DFT results

Formula & Space group & Method & Volume per atom [Å3/atom] \\
\hline
ScGa$_{3}$N$_{4}$ & Cm & r²SCAN & 12.1 \\